Calculated properties

## W2ZnC (space group #166)
vdW-DF results
heat of formation: 0.15 eV per atom

## Cs3Ag2I (space group #123)
r2SCAN meta-GGA results
heat of formation: -0.56 eV per atom

## LiZrRhSi (space group #216)
DFT (PBEsol) results
heat of formation: -0.82 eV per atom

## Ti2RhAl5 (space group #12)
TM results
heat of formation: -0.40 eV per atom

## Fe5B2 (space group Cmmm)
DFT (PBEsol) results
heat of formation: -0.24 eV per atom

## Li2MgSnSe4 (space group I-4)
DFT-LDA results
heat of formation: -0.96 eV per atom

## Ir4Cd3Si (space group #139)
r2SCAN meta-GGA results
heat of formation: 0.05 eV per atom

## K2PdSe2 (space group #36)
DFT-LDA results
remark: doubtful: it includes the strain energy of another functional's geometry
heat of formation: -0.95 eV per atom

## KInTe (space group #63)
PET-OMat-S (machine-learned potential) results
heat of formation: -0.70 eV per atom

## HfMnRhGe (space group #216)
RPA@r2SCAN results
heat of formation: -0.50 eV per atom

## InAlNSb (space group #156)
WC results
remark: doubtful: it includes the strain energy of another functional's geometry
heat of formation: -0.23 eV per atom

## Ca2Pt2In (space group #71)
r2SCAN+SOC results
heat of formation: -0.94 eV per atom

## Ca2PdAu3Ga2 (space group #156)
MACE-MPA-0 (machine-learned potential) results
heat of formation: -0.66 eV per atom

## Hf3Cr2In3 (space group #71), FM
vdW-DF-cx results
remark: doubtful: it includes the strain energy of another functional's geometry
heat of formation: 0.09 eV per atom

## ordered HgBeSe0.5Te1.5 (space group #156)
LAK results
heat of formation: -0.12 eV per atom

## CuCdAlTe3 (space group #8)
DFT-LDA results
remark: doubtful: it includes the strain energy of another functional's geometry
heat of formation: -0.31 eV per atom